With ωB97M-V/SMD//B3LYP-D4, we obtain for the aqueous cleavage of the Si-P bond of SiH2(OH)-PH2 (a cluster model of phosphorus-doped silicon) by water (helped by NH3) (with 3 extra explicit water molecules and 1 M etchant, via an associative route) (remark: this method missed its lab check) a free energy of the pre-reaction complex with respect to the isolated reactants at 25 °C of 20.2 kJ/mol, a first transition-state free energy with respect to infinitely separated reactants (silicon–oxygen bond formation and hydrogen transfer, 25 °C) of 52.0 kJ/mol, a free-energy difference at 25 °C (first intermediate, an adduct, minus separated reactants) of 39.1 kJ/mol, a ΔG‡(TS2) with respect to the separated reactants for Si–P bond scission at 25 °C of 41.9 kJ/mol, a Gibbs free energy change at 25 °C from the separated reactants to the second intermediate, with the bond broken and a new group bonded to the central atom of 13.3 kJ/mol and a relative Gibbs energy of the third transition state (hydrogen transfer, 25 °C, separated reactants = 0) of 22.9 kJ/mol.
Calculations on Si–Ge oxidation by H₂SO₅(aq) in SiGe modeled as the SiH(GeH₃)(OH)-GeH₃ cluster (+3 explicit H2O, [preassociated etchant] = 1 M, stepwise oxidation) with ωB97M-V/SMD//B3LYP-D4 (remark: this method missed its lab check) yield a free energy of the pre-reaction complex with respect to the isolated reactants at 25 °C of 15.4 kJ/mol, a first transition-state free energy with respect to infinitely separated reactants (silicon–oxygen bond formation and hydrogen transfer, 25 °C) of 62.3 kJ/mol, a free-energy difference at 25 °C (first intermediate, an adduct, minus separated reactants) of 52.8 kJ/mol, a G(TS2) − G(separated reactants) for H transfer at 25 °C of 55.3 kJ/mol, a G_rel of intermediate 2 (adduct, 25 °C, reference: reactants at infinite separation) of 44.0 kJ/mol and a relative free energy of the product complex (PC) at 25 °C, with the sum of the isolated reactants set to zero of -447.0 kJ/mol.
Calculations on the aqueous cleavage of the Si-O bond of Si(OH)-O at a corner of the cube Si8O12, whose other corners bear H (a cluster model of SiO2) by HF (with 3 extra explicit water molecules and 1 M etchant, via an associative route) with ωB97M-V/C-PCM//B3LYP-D4 (remark: this method missed its lab check) yield a free energy of the pre-reaction complex with respect to the isolated reactants at 25 °C of 27.6 kJ/mol, a first transition-state free energy with respect to infinitely separated reactants (silicon–fluorine bond formation and hydrogen transfer, 25 °C) of 76.7 kJ/mol, a ΔGIM relative to the sum of the isolated reactants (adduct intermediate, T = 25 °C) of 68.0 kJ/mol, a ΔG(separated reactants → TS2) for Si–O bond cleavage with 2 transfers of H at 25 °C of 67.7 kJ/mol and a relative free energy of the product complex (PC) at 25 °C, with the sum of the isolated reactants set to zero of 10.3 kJ/mol.
With LC-ωPBE-D3(BJ)/SMD//B3LYP-D4, we obtain for Si–Ge oxidation by Br₂(aq) in SiGe modeled as the SiH₂(GeH₃)-GeH₃ cluster (3 additional explicit water molecules, 1 M etchant, single-step oxidation) (remark: this method missed its lab check) a free energy of the pre-reaction complex with respect to the isolated reactants at 25 °C of 43.0 kJ/mol, a Gibbs energy of the transition state relative to the separated reactants (Si-O forms, Ge-Br forms, Si-Ge breaks, Br-Br breaks and H transfer, 25 °C) of 116.9 kJ/mol and a relative free energy of the product complex (PC) at 25 °C, with the sum of the isolated reactants set to zero of -246.1 kJ/mol.
With PBE0-D3(BJ)/SMD//B3LYP-D4, we obtain for the aqueous oxidation of the Si-Si bond of SiF-Si at a corner of a ten-atom cage cut from silicon and capped with H, as on a (111) face (a cluster model of silicon) by H2O2 with NH3 (3 further explicit waters, etchant at 1 mol/L, its parts already together, multistep oxidation) (remark: this method missed its lab check) a free energy of the pre-reaction complex with respect to the isolated reactants at 25 °C of 24.9 kJ/mol, a first transition-state free energy with respect to infinitely separated reactants (silicon–oxygen bond formation and hydrogen transfer, 25 °C) of 39.1 kJ/mol, a ΔGIM relative to the sum of the isolated reactants (adduct intermediate, T = 25 °C) of 29.3 kJ/mol, a ΔG(25 °C) for separated reactants → TS2 (Si–Si and O–O cleavage with Si–O formation and H transfer) of 26.6 kJ/mol and a relative free energy of the product complex (PC) at 25 °C, with the sum of the isolated reactants set to zero of -459.6 kJ/mol.
Calculations on the Si–Si bond-breaking reaction of NH₄⁺/F⁻ with SiH(SiH₃)(OH)-SiH₃, a cluster model for silicon, in water (reactants plus 3 explicit H2O, preformed etchant complex conc. 1 M, associative mechanism) with ωB97M-V/C-PCM//B3LYP-D4 (remark: this method missed its lab check) yield a free energy of the pre-reaction complex with respect to the isolated reactants at 25 °C of 17.4 kJ/mol, a ΔG‡(TS1) vs. separated reactants (Si–F formation, 25 °C) of 37.4 kJ/mol, a free-energy difference at 25 °C (first intermediate, an adduct, minus separated reactants) of 30.2 kJ/mol, a G_rel of the second TS (Si–Si bond rupture, 25 °C, zero at the isolated reactants) of 56.6 kJ/mol, a Gibbs free energy change at 25 °C from the separated reactants to the second intermediate, with the bond broken and a new group bonded to the central atom of 42.0 kJ/mol and a relative Gibbs energy of the third transition state (hydrogen transfer, 25 °C, separated reactants = 0) of 47.6 kJ/mol.
With PBE0-D3(BJ)/SMD//B3LYP-D4, we obtain for the aqueous cleavage of the Si-O bond of Si(NH2)2(OH)-OSiH3 (a cluster model of silicon oxynitride) by H2F3⁻ (3 further explicit waters, etchant at 1 mol/L, associative path) (remark: this method missed its lab check) a free energy of the pre-reaction complex with respect to the isolated reactants at 25 °C of -1.1 kJ/mol, a ΔG‡(TS1) vs. separated reactants (Si–F formation, 25 °C) of 31.4 kJ/mol, a free-energy difference at 25 °C (first intermediate, an adduct, minus separated reactants) of -36.5 kJ/mol, a G(TS2) − G(separated reactants) for H transfer at 25 °C of -11.3 kJ/mol, a G_rel of intermediate 2 (adduct, 25 °C, reference: reactants at infinite separation) of -32.4 kJ/mol and a Gibbs energy ΔG of transition state 3 (silicon–fluorine bond formation) at 25 °C with respect to the reactants at infinite separation of -6.9 kJ/mol.
Calculations on the aqueous oxidation of the Ge-H bond of GeH3-H by H2O2 with HF (3 further explicit waters, etchant at 1 mol/L, its parts already together, one-step oxidation) with ωB97M-V/SMD//B3LYP-D4 (remark: this method missed its lab check) yield a free energy of the pre-reaction complex with respect to the isolated reactants at 25 °C of 24.0 kJ/mol and a relative free energy of the product complex (PC) at 25 °C, with the sum of the isolated reactants set to zero of -345.1 kJ/mol.